Simulation summary

| Formula | Space group | Method | Calculated density [g/cm3] | E<sub>hull</sub> (compound itself excluded from the hull) [meV/atom] |
|---|---|---|---|---|
| Cr9Si2O15(CH3)2(BO3) | P-3 | r2SCAN+U+rVV10 | 3.61 | 48 |